GGA-PBEsol run on Pd8Mn [I4/mmm] finished: net magnetic moment = 0.57 μB/atom
GGA-PBEsol run on ScHfNO2 [I212121] finished: formation energy = -2.85 eV/atom